Calculated properties

Q: What does ωB97X-D3(BJ) give for gaseous CF2=C=CF2⁺ (doublet, cation of: tetrafluoroallene)?
A: The lowest Hirshfeld spin population among the carbon atoms is 0.07 and the maximum Hirshfeld spin population on a single C atom is 0.78.